P₃SbSn₂Zn₂ (C2); G₀W₀@r2SCAN (with r2SCAN's spin-orbit coupling added); computed G0W0+SOC direct band gap: 0.97 eV; computed energy difference between the lowest direct and fundamental quasiparticle gaps (G₀W₀ including spin–orbit coupling): 0.00 eV
Cd3In2S6 (P3m1); G₀W₀@r2SCAN (with r2SCAN's spin-orbit coupling added); computed G0W0+SOC direct band gap: 1.67 eV; computed energy difference between the lowest direct and fundamental quasiparticle gaps (G₀W₀ including spin–orbit coupling): 0.00 eV
RbNbSBr4 (C2); G₀W₀@r2SCAN (with r2SCAN's spin-orbit coupling added); computed G0W0+SOC direct band gap: 3.38 eV; computed energy difference between the lowest direct and fundamental quasiparticle gaps (G₀W₀ including spin–orbit coupling): 0.17 eV
alpha′-Ga₂S₃ (Cc); G₀W₀@r2SCAN (with r2SCAN's spin-orbit coupling added); computed G0W0+SOC direct band gap: 3.38 eV; computed energy difference between the lowest direct and fundamental quasiparticle gaps (G₀W₀ including spin–orbit coupling): 0.00 eV
Ti8O13 (R-3); G₀W₀@r2SCAN; computed G0W0+SOC direct band gap: 0.56 eV; computed energy difference between the lowest direct and fundamental quasiparticle gaps (G₀W₀ including spin–orbit coupling): 0.08 eV
Mg3ZnTe4 (I-42m); G₀W₀@r2SCAN (with r2SCAN's spin-orbit coupling added); computed G0W0+SOC direct band gap: 3.39 eV; computed energy difference between the lowest direct and fundamental quasiparticle gaps (G₀W₀ including spin–orbit coupling): 0.00 eV
Sr3Al2O6 (R-3); G₀W₀@r2SCAN (with r2SCAN's spin-orbit coupling added); computed G0W0+SOC direct band gap: 5.99 eV; computed energy difference between the lowest direct and fundamental quasiparticle gaps (G₀W₀ including spin–orbit coupling): 0.03 eV
magnesium mercury cadmium telluride (MgHg₂Cd₂Te₅) (I4̄m2); G₀W₀@r2SCAN (with r2SCAN's spin-orbit coupling added); computed G0W0+SOC direct band gap: 0.94 eV; computed energy difference between the lowest direct and fundamental quasiparticle gaps (G₀W₀ including spin–orbit coupling): 0.00 eV
scandium indium selenide (ScInSe₂) (R3̄m); G₀W₀@r2SCAN (with r2SCAN's spin-orbit coupling added); computed G0W0+SOC direct band gap: 1.88 eV; computed energy difference between the lowest direct and fundamental quasiparticle gaps (G₀W₀ including spin–orbit coupling): 1.00 eV
lutetium gallium oxide (LuGaO₃) (P6₃cm); G₀W₀@r2SCAN (with r2SCAN's spin-orbit coupling added); computed G0W0+SOC direct band gap: 5.04 eV; computed energy difference between the lowest direct and fundamental quasiparticle gaps (G₀W₀ including spin–orbit coupling): 0.00 eV
zirconium tin oxide (Zr₃SnO₈) (P1); G₀W₀@r2SCAN (with r2SCAN's spin-orbit coupling added); computed G0W0+SOC direct band gap: 5.53 eV; computed energy difference between the lowest direct and fundamental quasiparticle gaps (G₀W₀ including spin–orbit coupling): 0.02 eV
Se₄SiZn₂ (I4̄2m); G₀W₀@r2SCAN (with r2SCAN's spin-orbit coupling added); computed G0W0+SOC direct band gap: 3.56 eV; computed energy difference between the lowest direct and fundamental quasiparticle gaps (G₀W₀ including spin–orbit coupling): 0.02 eV
As₄GeSe₈ (F4̄3m); G₀W₀@r2SCAN (with r2SCAN's spin-orbit coupling added); computed G0W0+SOC direct band gap: 1.40 eV; computed energy difference between the lowest direct and fundamental quasiparticle gaps (G₀W₀ including spin–orbit coupling): 0.49 eV
Ag2HgGeTeS3 (Cm); G₀W₀@r2SCAN (with r2SCAN's spin-orbit coupling added); computed G0W0+SOC direct band gap: 0.89 eV; computed energy difference between the lowest direct and fundamental quasiparticle gaps (G₀W₀ including spin–orbit coupling): 0.06 eV
barium zirconium oxide (BaZrO₃) (R3̄); G₀W₀@r2SCAN (with r2SCAN's spin-orbit coupling added); computed G0W0+SOC direct band gap: 6.35 eV; computed energy difference between the lowest direct and fundamental quasiparticle gaps (G₀W₀ including spin–orbit coupling): 0.06 eV
rubidium lead oxide (Rb₂PbO₂) (P1̄); G₀W₀@r2SCAN (with r2SCAN's spin-orbit coupling added); computed G0W0+SOC direct band gap: 3.47 eV; computed energy difference between the lowest direct and fundamental quasiparticle gaps (G₀W₀ including spin–orbit coupling): 0.00 eV